non-crystalline HfO2 with 6.7 surface OH groups per square nanometer, reaction O-H* + benzaldehyde → O-(benzaldehyde·H)*, 1.19 nm² cell, gas at 10 Pa by transition-state theory on ωB97M-V//r2SCAN+rVV10 (remark: r2SCAN+rVV10 missed its lab check on sticking probabilities; one patch of a glass that a learned potential made; with estimated vibrations) -> log10 of the rate constant of the reaction from the adsorbed state in s⁻¹ (250 °C) -0.2
ZnS [F-43m], extrinsic stacking fault on (111) by HSE06 on r2SCAN geometries (remark: not checked against measurements) -> fault energy 5.1 mJ/m²
low-density amorphous InGaZnO4 (5.53 g/cm³), O atom (bonded to 2 In, 1 Ga and 1 Zn; 3.81 Å from the defect) at an O vacancy holding one H (charge -1; as H on metal; the missing O was bonded to 3 In and 1 Ga; nearest metals Zn at 1.4 Å, In at 1.8 Å, In at 2.3 Å, Ga at 3.0 Å and Ga at 3.5 Å) by DFT (r2SCAN) (remark: such values missed their lab check; a learned potential made the glass; metals trap two of the electrons, and in HSE06 such forms are almost never as stable as charge +1; includes a lasting rearrangement of the glass) -> quadrupole coupling C_Q of ¹⁷O -1.87 MHz, field-gradient asymmetry η 0.17
Si-terminated Mo3Si(110) with an adlayer of OH, 1.35 nm² cell by rev-vdW-DF2 (remark: the surface itself rearranges) -> work function (11.8 per nm²) 3.90 eV, mean Bader charge per adsorbate (11.8 per nm²) -0.78 e, work function (14.8 per nm²) 3.74 eV, mean Bader charge per adsorbate (14.8 per nm²) -0.78 e, work function (20.7 per nm²) 3.28 eV, mean Bader charge per adsorbate (20.7 per nm²) -0.78 e
single-atom O adsorbate on free-standing puckered GeS monolayer by r2SCAN+rVV10 with spin–orbit coupling (remark: the same atoms are lower as another defect; an unsure charge correction; such values missed their lab check) -> transition level above valence band (+2/0) -0.61 eV, transition level below conduction band (+2/0) 2.57 eV, transition level relative to the vacuum level (+2/0) -5.95 eV, transition level above valence band (0/-2) 1.82 eV, transition level below conduction band (0/-2) 0.13 eV, transition level relative to the vacuum level (0/-2) -3.51 eV
amorphous indium gallium zinc oxide with an atomic ratio of In:Ga:Zn = 2:1:2, Zn atom (bonded to 4 O; 3.19 Å from the defect) at an O vacancy (charge +2; the missing O was bonded to 1 Ga and 3 Zn; nearest metals Ga at 2.1 Å, Zn at 2.2 Å, Zn at 2.3 Å, Zn at 2.7 Å and Zn at 3.2 Å) by DFT (r2SCAN) (remark: not checked against measurements; a learned potential made the glass; includes a lasting rearrangement of the glass; without the cell's charged background, about 0.2 eV higher per unit of positive charge; with the core hole its sign may differ) -> initial-state Zn 1s binding-energy shift (relative to its element's mean in the defect-free film) 0.39 eV, initial-state Zn 1s binding-energy shift (relative to the same atom without the defect) 0.20 eV
θ-copper dialuminide [I4/mcm, #140] by RPBE + Boltzmann transport (remark: the same calculation in r2SCAN missed its lab check) -> phonon-limited resistivity at 673 K (along a) 13.8 μΩ cm, phonon-limited resistivity at 673 K (along c) 12.8 μΩ cm, phonon-limited resistivity at 673 K (averaged over directions) 13.4 μΩ cm
the reaction Ti(C2H5)Cl3* → Ti(C2H4)Cl3* + H* on Al-terminated Al3Ti(110) by harmonic transition-state theory on r2SCAN+rVV10//rev-vdW-DF2 (remark: the same calculation in rev-vdW-DF2 missed its lab check on barriers; may include the slab's own magnetism; the program warned about an electronic state; further bonds break past the saddle) -> log10 of the forward rate constant in s⁻¹ (200 °C) 4.6, log10 of the forward rate constant in s⁻¹ (300 °C) 6.1, log10 of the forward rate constant in s⁻¹ (400 °C) 7.2, log10 of the backward rate constant in s⁻¹ (300 °C, per site at unit coverages) 8.8
hydroxylated m-ZrO2(-111) surface (4.5 bridging OH/nm²), reaction O-H* + MoCl5 → O-MoCl4* + HCl at a full inhibitor layer of aniline (bound by aniline + OH* → C6H6N* + H2O; 2.3 per nm²), less one molecule per cell,, 1.33 nm² cell, gas at 10 Pa by transition-state theory on optB88-vdW//r2SCAN+rVV10 (remark: not checked against measurements; with estimated vibrations) -> Arrhenius activation energy of desorption of the gaseous product (400 °C) 0.42 eV, log10 of the rate constant of desorption of the gaseous product in s⁻¹ (400 °C) 12.3
[TiF2(OH)3(H2O)]⁻ dissolved in water, distorted octahedral, singlet by B3LYP-D4/C-PCM with no outer waters -> O-H bond length of the most positive H 0.970 Å, zero-point energy 170.8 kJ/mol, coordination number of Ti 6
gas-phase reaction Si(CH3)3(NHSi(CH3)3) + cyclo[NHSiH2NHSiH2] → Si(CH3)3(NHSiH2NHSiH2NHSi(CH3)3), second reactant: a molecular model of a silazane ring of two Si; surface modeled: silicon nitride by ωB97M-V//ωB97X-D3(BJ) -> Eckart tunneling factor at the highest transition state (100 °C) 1, Eckart tunneling factor at the highest transition state (200 °C) 1, Eckart tunneling factor at the highest transition state (300 °C) 1, Eckart tunneling factor at the highest transition state (400 °C) 1
Si(100)-(2×1) with one OH and one H coadsorbed on each dimer in a non-alternating arrangement along the row, Al atom (bonded to 3 C, and to O of the surface) of intact adsorbed AlMe3, coverage 0.85 per nm² by HSE06 ΔSCF on r2SCAN+rVV10 geometries (remark: not checked against measurements; at best metastable, as a reacted form is lower) -> core-level Al 2p3/2 binding-energy shift (relative to Al bonded to 3 C in gaseous AlMe3) -2.58 eV